Within DFT-r2SCAN, keatite (SiO2) (+3.6% shear deformation between [001] and [110]) (remark: doubtful) is found to have a direction-averaged hole mass mh (harmonic mean) of 3.371 m0.
K2NiF4-type Ca2GeO4 (+1.5% isotropic strain within the (001) plane) was studied in revTPSS, where its direction-averaged hole mass mh (harmonic mean) equals 1.249 m0, its ΔE vs. the undeformed cell equals 2.777 meV atom⁻¹ and its direction-averaged in-plane stress σip (positive for tension) equals 3.521 GPa.
rhombohedral LaAlO3 was studied in DFT-r2SCAN, where its direction-averaged hole mass mh (harmonic mean) equals 1.626 m0.
Within DFT-r2SCAN, tetragonal magnesium copper aluminum sulfide Mg2CuAlS4 (I-42m, tetragonal) (remark: doubtful) is found to have a direction-averaged hole mass mh (harmonic mean) of 1.808 m0.